Simulation summary

r²SCAN+rVV10 with HSE06 band edges predicts that 1L-MoO3/1L-HgI2 (remark: unreliable, as it has next to no gap) has a ΔE_c (MoO3 relative to HgI2) of -2.27 eV.
r²SCAN+rVV10 with HSE06 band edges predicts that 1L-ZrSSe/1L-WS2 has a ΔE_c (ZrSSe relative to WS2) of -1.11 eV.
r²SCAN+rVV10 with HSE06 band edges gives 1L-SiH/1L-SnSe2 (remark: unreliable, as it has next to no gap) a ΔE_c (SiH relative to SnSe2) of 2.34 eV.
r²SCAN+rVV10 with HSE06 band edges gives In2Se3-tet on TeO2 a ΔE_c (In2Se3-tet relative to TeO2) of -1.04 eV.
r²SCAN+rVV10 with HSE06 band edges predicts that 1L-MoO3/1L-CdI2 (remark: unreliable, as it has next to no gap) has a ΔE_c (MoO3 relative to CdI2) of -2.63 eV.
r²SCAN+rVV10 with HSE06 band edges gives 1L-MoSe2/1L-Mo0.25W0.75S2 a ΔE_c (MoSe2 relative to Mo0.25W0.75S2) of 0.0855 eV.
r²SCAN+rVV10 with HSE06 band edges predicts that 1L-GaSe/1L-GeH has a ΔE_c (GaSe relative to GeH) of -0.190 eV.
r²SCAN+rVV10 with HSE06 band edges predicts that 1L-MoSe2/1L-PtSTe has a ΔE_c (MoSe2 relative to PtSTe) of -0.0318 eV.